Computed values

With HSEsol, we obtain for IrRh2Pt in I-4m2 a lowest Γ-point phonon frequency excluding acoustic modes (imaginary reported as negative) of 148.0 cm-1. Calculations on Mo6GaSi in Pm-3 with rev-vdW-DF2 yield a cell volume per atom of 14.8 Å^3/atom.